First-principles data

Formula; Symmetry; Method; Calculated VBM–CBM gap [eV]
Cd3MgS2Se2; No. 156; PBEsol+D3; 0.98